First-principles data

| compound | symmetry | case | functional | remark | result |
|---|---|---|---|---|---|
| GaN(10-10), with one NH2 on each top Ga and one H on each top N | - | reaction N-H* + HfCl4 → N-HfCl3* + HCl (first ligand exchange), 0.99 nm² cell | r2SCAN+rVV10 | - | ΔZPE‡ (transition state minus adsorbed state) -0.04 eV; ZPE correction to the apparent activation barrier, measured from the separated reactants 0.02 eV; ΔE_ZPE of adsorption, prior to reaction 0.06 eV; zero-point vibrational contribution to the energy of reaction, from isolated reactants to isolated products -0.14 eV |
| clean W(110) surface | - | reaction Mo(NtBu)2(NMe2)2 → Mo(NtBu)(NMe2)2* + NtBu* (Mo(NtBu)2(NMe2)2 = bis(tert-butylimido)bis(dimethylamido)molybdenum) at a full inhibitor layer of butanal (bound by butanal → C4H7O* + ½ H2; 4.0 per nm²), less one molecule per cell,, in-plane cell area 1.48 nm², pressure of the gas 10 Pa | transition-state theory on r2SCAN+rVV10 | not checked against measurements; a product has no bond to the surface, and might desorb; an unconfirmed saddle; its electronic state is in doubt; the product can fall back, so it assumes a further step that takes 1 s; with estimated vibrations | log10 of the net rate per site in s⁻¹ at 150 °C, ignoring competing reactions -19.7; log10 of the net rate per site in s⁻¹ at 250 °C, ignoring competing reactions -19.5; log10 of the net rate per site in s⁻¹ at 350 °C, ignoring competing reactions -19.5 |
| the gas-phase reaction ZrCl3(NHEt) → ZrHCl3 + HN=CHMe | - | - | ωB97M-V//PBE0-D3(BJ) | not checked against measurements | reaction enthalpy ΔHr at T = 298 K 218.4 kJ mol⁻¹; ΔG (298 K, 1 bar) 172 kJ mol⁻¹; ΔG (500 K, 1 bar) 137 kJ mol⁻¹; ΔG (700 K, 1 bar) 103 kJ mol⁻¹ |
| α-Al2O3 | R-3c | Ru on Al's site, net spin 0 μB at charge -1 and 1 μB at charge -2 | HISS | one charge is never the lowest (negative U); this method missed its lab check | (−2/−1) charge transition level above the VBM 8.52 eV; (−2/−1) charge transition level below the CBM 0.93 eV |
| freestanding (101)-oriented rutile TiO2 (P42/mnm) film 6 cation layers thick | - | 2×1 in-plane cell, uptake of 2 HF per face per 50 Å² | r2SCAN+rVV10 | not checked against measurements; sensitive to the arrangement of H | abs. face-to-face vacuum-level offset 0.00 eV; ionisation energy minus that of the adsorbate-free film (taken from the bulk valence band edge, mean of both sides) 0.82 eV |
| layered hexagonal (held flat) Al0.75Sc0.25N with Ga on 16.7% of the cation sites | - | clamped to the wurtzite phase's (0001) plane at +3% biaxial strain, one quasi-random Al28Sc12Ga8N48 cell | GGA-PBEsol | not checked against measurements | a-axis lattice parameter 3.329 angstrom; c-axis lattice parameter 4.404 angstrom |
| AlN(10-10) (clean surface) | - | etch step CHF3(g) → CF2 (near the surface, with no covalent bond to it) + F (on 1 Al) + H (on 1 N) (CHF3 breaking its C-F bond), periodic slab with a lateral area of 0.93 nm² | HSE06-D3(BJ)//r2SCAN+rVV10 | not checked against measurements | energy of adsorption before reaction (negative = favourable) -0.68 eV; reaction energy from separated reactants to product -1.18 eV |
| clean Rh(111) surface | - | O atom (bonded to C) of intact adsorbed CO, 1.01 nm⁻² coverage | r2SCAN ΔSCF on r2SCAN+rVV10 geometries | not checked against measurements | ΔBE(O 1s) vs. O bonded to C in CO(g) (adsorbate-free surface work function Φ added) -7.20 eV; initial-state O 1s chemical shift referenced to C-bonded O in the free CO molecule, after adding the surface's pre-adsorption work function -1.61 eV; final-state contribution to the O 1s core-level shift relative to O bonded to C in gas-phase CO, with the work function of the adsorbate-free surface added -5.59 eV |